First-principles data

| Compound | Space group | System | Theory | Remark | Result | lab value |
|---|---|---|---|---|---|---|
| F6InNiTl | P312, no. 149 | using the TlNiGaF6 cell parameters | HSE06 | doubtful: the k-points may have missed a band edge, or a crossing of bands | theoretical band-gap energy 4.91 eV | - |
| Ge2Nb2TaV | Immm, no. 71 | - | optB88-vdW | - | density of states N(E) averaged over approximately E_F ± 0.2 eV 0.649 states/eV per atom | - |
| Nd2InNO3 | I4mm | - | PBEsol | - | formation energy from the elements -2.12 eV/atom | - |
| ScMnNS | P4/mmm | - | PET-OMat-S (machine-learned potential) | - | formation energy from the elements -0.96 eV/atom | - |
| AuH | P63mc, no. 186 | - | r2SCAN | doubtful | density of states N(E) averaged over approximately E_F ± 0.2 eV 0.062 states/eV per atom | - |
| CdGePAs | I212121 | - | HSE06 | - | theoretical band-gap energy 1.07 eV | - |
| cadmium oxide | P63mc, no. 186 | - | r2SCAN | - | formation energy from the elements -1.18 eV/atom | CdO (Fm-3m): formation enthalpy -254.6 kJ/mol (298 K) |
| strontium hexaboride | Pm-3m, no. 221 | - | r2SCAN | - | lattice parameter a 4.191 Å; density 3.441 g cm⁻³; mean NN distance 1.901 Å; minimum first-shell coordination distance d_min of B 1.703 Å; longest B bond length in the first coordination shell 1.759 Å | a = 4.198 Å (CaB6 type, 300 K, X-ray diffraction), density 3.39 g/cm³ |
| GaKPbS4 | I-4, no. 82 | - | PBEsol | - | elastic stiffness c13 10.95 GPa; elastic stiffness c33 18.96 GPa; elastic stiffness c44 7.65 GPa; Poisson's ratio (Voigt–Reuss–Hill average) 0.283; longitudinal acoustic velocity (polycrystalline average) 2.758 km s⁻¹; transverse elastic wave velocity in the polycrystal 1.517 km s⁻¹ | - |
| BrClCsO8Rb | R3m, no. 160 | - | rMGGAC | - | median energy of optical transitions 13.36 eV | - |
| Ba4CaO5 | I4/m, no. 87 | using the Sr4CaO5 cell parameters | MACE-MPA-0 (machine-learned potential) | - | B_0 145 GPa | - |
| As3Ga5PSb | Imm2, no. 44 | - | MS-PBEl | - | atomic volume 23.8 Å3/atom | - |